DFT results

Formula	Space group	Method	Result
RhIrMg4Ge2	P-6m2, no. 187	PBEsol	ρ(300 K) 12.2 μΩ cm
ZnBi2F8	C2/m	HSE06	calculated Eg 6.20 eV